* Sc4SiSe3 in I4/mmm, (100) surface, 13.5 Å film: HSE06 (remark: doubtful: it includes the strain energy of another functional's geometry) surface energy 0.62 J m-2
* Ca2Hf3O8 in C2/m, (100) surface, 15.7 Å film: OFR2 (remark: doubtful: it includes the strain energy of another functional's geometry) surface energy 0.83 J m-2